DFT results

According to RPBE+D4, H diffusion along the coincidence interface of Cu(111) with two sheets of graphene (12:13 interface supercell, layers twisted by 16.1°, graphene lattice strained -1.5% and -1.5%) (remark: the same calculation in r2SCAN missed its lab check; an idealized interface) has an activation energy for migration of interstitial H along [-101] of 0.18 eV and an activation energy for migration of interstitial H along [1-21] of 0.18 eV.